Simulation summary

compound; space group; case; method; remark; formation energy per atom [eV per atom]
CoPt2NiSi4; Pm; -; GGA-PBE; -; -0.6
ZnMnPO5; C2/c; -; PBE+U; -; -2.3
TiTaNbC3; No. 164; 0% unlike-species pairs, P-3m1 ordering; GGA-PBEsol; -; -0.8
Fe3Co4Ni5; No. 47; -; optB86b-vdW; doubtful: it includes the strain energy of another functional's geometry; 0.0